First-principles data

SnSi2 in #12 / PET-OMAD-S (machine-learned potential) / Θ_D (elastic): 327.4 K
Pd4Pt4Ag in #139 / EAM (force field) / Θ_D (elastic): 260.8 K